* amorphous InGaZnO₄ with a low mass density of 5.24 g cm⁻³, Ga atom (bonded to 4 O at 1.82 to 1.89 Å) (the lower in coupling of 2 such), quenched sample no. 4, free of defects: HSE06 on r2SCAN geometries (remark: such values missed their lab check; a learned potential made the glass) quadrupole interaction constant C_Q of the ⁷¹Ga nucleus 12.8 MHz